| compound | space group | system | theory | result | experiment |
|---|---|---|---|---|---|
| SnGe3 | P63mc | -0.5% biaxial strain in the (0001) plane | PBEsol | unit cell dimension a 4.146 angstrom; lattice constant c 13.71 angstrom; density 5.478 g/cm³; mean distance to the closest neighbouring atom 2.510 angstrom; shortest Sn–X distance (X in the first shell) 2.588 angstrom; maximum first-shell bond length around tin 2.638 angstrom | - |
| Cs2K4Co2O5 | P42/mnm, tetragonal | - | PBE+U | unit cell dimension a 6.936 angstrom; lattice constant c 11.75 angstrom | - |
| ordered W0.5Mo0.5Te2 | P-6m2, hexagonal | under 2 GPa | rev-vdW-DF2 | unit cell dimension a 3.516 angstrom; lattice constant c 13.73 angstrom; density 8.925 g/cm³; mean distance to the closest neighbouring atom 2.730 angstrom; shortest W–X distance (X in the first shell) 2.734 angstrom; maximum first-shell bond length around tungsten 2.734 angstrom | - |
| tetragonal perovskite BaTiO3 | - | - | PBEsol | unit cell dimension a 3.955 angstrom; lattice constant c 4.045 angstrom; density 6.119 g/cm³; mean distance to the closest neighbouring atom 2.083 angstrom; shortest Ba–X distance (X in the first shell) 2.774 angstrom; maximum first-shell bond length around barium 2.885 angstrom | a = 3.989, c = 4.029 Å (tetragonal perovskite type), density 5.9988 g/cm³ (tetragonal, single crystal, 298 K) |
| ordered In0.25Al0.75N | Pm, monoclinic | +1.5% isotropic strain within the (001) plane | PBE | unit cell dimension a 5.312 angstrom; lattice parameter b 3.269 angstrom; lattice constant c 5.577 angstrom; density 4.318 g/cm³; mean distance to the closest neighbouring atom 1.939 angstrom; shortest Al–X distance (X in the first shell) 1.858 angstrom | - |
| VWO5 | Pmn21, orthorhombic | -1.2% isotropic strain within the (001) plane | r2SCAN | unit cell dimension a 3.753 angstrom; lattice parameter b 3.867 angstrom; lattice constant c 12.25 angstrom; density 5.879 g/cm³; mean distance to the closest neighbouring atom 1.783 angstrom; shortest W–X distance (X in the first shell) 1.767 angstrom | - |
| AlBN2 | P-3m1, trigonal | - | PBE+D3(BJ) | unit cell dimension a 2.868 angstrom; lattice constant c 13.74 angstrom; density 2.232 g/cm³; mean distance to the closest neighbouring atom 1.656 angstrom; shortest Al–X distance (X in the first shell) 1.656 angstrom; maximum first-shell bond length around aluminum 1.656 angstrom | - |
| Na2MgMn3O8 | R-3m, rhombohedral | - | PBE+U | unit cell dimension a 6.002 angstrom; lattice constant c 15.34 angstrom | - |
| YScInN3 | P3m1 | +1.5% biaxial strain in the (0001) plane | PBE | unit cell dimension a 3.406 angstrom; lattice constant c 7.979 angstrom; density 6.023 g/cm³; mean distance to the closest neighbouring atom 2.348 angstrom; shortest In–X distance (X in the first shell) 2.370 angstrom; maximum first-shell bond length around indium 2.408 angstrom | - |
| Te2MoO9 | P4/mmm, tetragonal | - | PBE | unit cell dimension a 3.829 angstrom; lattice constant c 11.48 angstrom; density 4.885 g/cm³; mean distance to the closest neighbouring atom 1.909 angstrom; shortest Te–X distance (X in the first shell) 1.915 angstrom; maximum first-shell bond length around tellurium 1.932 angstrom | - |
| ordered KTa0.5Nb0.5O3 | Fm-3m, cubic | under 7.5 GPa | LDA | unit cell dimension a 7.832 angstrom; density 6.194 g/cm³; mean distance to the closest neighbouring atom 2.119 angstrom; shortest Nb–X distance (X in the first shell) 1.955 angstrom; maximum first-shell bond length around niobium 1.955 angstrom; (V − V_0)/V_0 -3.245 % | - |
| AlGa2P3O12 | C2 | +3% uniaxial strain along [010] | PBE | unit cell dimension a 8.673 angstrom; lattice parameter b 5.173 angstrom; lattice constant c 11.14 angstrom; density 2.999 g/cm³; mean distance to the closest neighbouring atom 1.588 angstrom; shortest P–X distance (X in the first shell) 1.539 angstrom | - |
| SnSiO4 | C2 | +0.5% uniaxial strain along [010] | PBE | unit cell dimension a 9.130 angstrom; lattice parameter b 5.297 angstrom; lattice constant c 9.173 angstrom; density 3.157 g/cm³; mean distance to the closest neighbouring atom 1.768 angstrom; shortest Sn–X distance (X in the first shell) 1.951 angstrom | - |
| AlB3N3As | P3m1 | at 2 GPa | r2SCAN+D3(BJ) | unit cell dimension a 2.657 angstrom; lattice constant c 13.88 angstrom; density 3.452 g/cm³; mean distance to the closest neighbouring atom 1.751 angstrom; shortest As–X distance (X in the first shell) 2.171 angstrom; maximum first-shell bond length around arsenic 2.171 angstrom | - |
| LaAgO2 | P-6m2, hexagonal | -1.5% isotropic strain within the (0001) plane | PBE | unit cell dimension a 4.140 angstrom; lattice constant c 4.861 angstrom; density 6.417 g/cm³; mean distance to the closest neighbouring atom 2.390 angstrom; shortest Ag–X distance (X in the first shell) 2.390 angstrom; maximum first-shell bond length around silver 2.430 angstrom | - |
| ordered Ba0.5Sr0.5TiO3 | P4/mmm, tetragonal | - | PBE | unit cell dimension a 3.988 angstrom; lattice constant c 7.972 angstrom; density 5.457 g/cm³; mean distance to the closest neighbouring atom 2.146 angstrom; closest interatomic contact involving titanium 1.951 angstrom | - |
| CdZnO2 | P3m1 | - | PBEsol | unit cell dimension a 3.384 angstrom; lattice constant c 11.25 angstrom; density 6.243 g/cm³; mean distance to the closest neighbouring atom 2.041 angstrom; shortest O–X distance (X in the first shell) 1.942 angstrom; maximum first-shell bond length around oxygen 2.202 angstrom | - |
| ordered Cd0.5Zn0.5WO4 | P2, monoclinic | under uniaxial strain of +2% in the [010] direction | PBEsol | unit cell dimension a 4.807 angstrom; lattice parameter b 5.959 angstrom; lattice constant c 4.978 angstrom; density 7.842 g/cm³; mean distance to the closest neighbouring atom 1.894 angstrom; shortest Cd–X distance (X in the first shell) 2.204 angstrom | - |
| KScPb2O6 | Amm2 | at 12 GPa | r2SCAN | unit cell dimension a 8.234 angstrom; lattice parameter b 5.739 angstrom; lattice constant c 5.859 angstrom; density 7.130 g/cm³; mean distance to the closest neighbouring atom 2.118 angstrom; shortest Pb–X distance (X in the first shell) 2.052 angstrom | - |
| face-centered cubic Pt | - | under 10 GPa | r2SCAN | unit cell dimension a 3.900 angstrom; density 21.84 g/cm³; mean distance to the closest neighbouring atom 2.758 angstrom; shortest Pt–X distance (X in the first shell) 2.758 angstrom; maximum first-shell bond length around platinum 2.758 angstrom; (V − V_0)/V_0 -3.290 % | Pt (Fm-3m) at ambient pressure: density 21.45 g/cm³ (pure); Pt (cubic, Fm-3m) at ambient pressure: a = 3.923 Å (300 K) |
| GdFe4Si2 | P42/mnm, tetragonal | - | PBE+U | unit cell dimension a 7.132 angstrom; lattice constant c 3.732 angstrom | - |
| SnGeSe2 | Pmc21 | - | rev-vdW-DF2 | unit cell dimension a 4.030 angstrom; lattice parameter b 4.447 angstrom; lattice constant c 11.30 angstrom; density 5.728 g/cm³; mean distance to the closest neighbouring atom 2.637 angstrom; shortest Sn–X distance (X in the first shell) 2.803 angstrom | - |
| Gd5Au9Zn3Si4 | P-6, hexagonal | - | PBE+U | unit cell dimension a 10.48 angstrom; lattice constant c 4.328 angstrom | - |
| LaScAl2O6 | I-42m | at 1.5 GPa | PBE | unit cell dimension a 5.260 angstrom; lattice constant c 7.478 angstrom; density 5.359 g/cm³; mean distance to the closest neighbouring atom 1.985 angstrom; mean distance between the scandium site and the 4 closest atoms 2.181 angstrom | - |